Computed values

crystal	case	method	remark	log10 of the uptake rate on Ru(0001) over that on SiOCH (250 °C)	log10 of the uptake rate on Ru(0001) over that on SiOCH (350 °C)
bare Ru(0001) vs. methylated amorphous SiO$_2$ standing in for SiOCH, σ(Si-CH$_3$) = 2.8 nm⁻², σ(OH) = 1.4 nm⁻²	initial uptake of bis(ethylcyclopentadienyl)ruthenium after the inhibitor 3-hexyne (100 Pa; a full layer wherever it stays), precursor at 10 Pa	transition-state theory on r2SCAN+rVV10 (no better than guessing on published processes)	this method missed its lab check on sticking probabilities; first steps on ideal surfaces, not a film's selectivity; one patch of a glass that a learned potential made; the slab may have a lower form; this approach missed its lab check on selectivity; uptake on Ru(0001) is rough; uptake on SiOCH may be too high	4.1	2.6